DFT results

crystal & space group & case & functional & length of the most stretched Zn–Se bond at 17.5% shear strain [Å] & length of the most stretched Zn–Se bond at 21% shear strain [Å] & length of the most stretched Zn–Se bond at 24.5% shear strain [Å] & length of the most stretched Zn–Se bond at 28% shear strain [Å] & length of the most stretched Zn–Se bond at 31.5% shear strain [Å] & length of the most stretched Zn–Se bond at 35% shear strain [Å] \\
\hline
ZnSe & F$\bar{4}$3m & pure shear stress on the (111) plane in the [1$\bar{1}$0] direction & r2SCAN & 2.480 & 2.490 & 2.502 & 2.515 & 2.530 & 2.547 \\